Computed values

## TaNb3O8 in P2/m
SevenNet-0 (machine-learned potential) results
energy of formation: -2.51 eV per atom

## Ba2CoZnS4 in P4/mmm
DFT (r2SCAN) results
remark: doubtful: it includes the strain energy of another functional's geometry
energy of formation: -1.34 eV per atom

## Mg7ZnSe8 in Cmmm
MACE-MPA-0 (machine-learned potential) results
energy of formation: -1.14 eV per atom

## K3NaAu8 in P3m1
SCAN results
remark: doubtful: it includes the strain energy of another functional's geometry
energy of formation: -0.37 eV per atom

## Sc6AlB2Sb in P4/mmm
DFT (PBE) results
remark: doubtful: it includes the strain energy of another functional's geometry
energy of formation: -0.54 eV per atom

## KLaSn2O6 in P4/mmm
DFT (PBEsol) results
energy of formation: -2.24 eV per atom

## NaLaHfTiO6 in F-43m
MACE-MPA-0 (machine-learned potential) results
energy of formation: -3.24 eV per atom

## Co4InGa in P-6m2
DFT (PBE) results
remark: doubtful: it includes the strain energy of another functional's geometry
energy of formation: 0.23 eV per atom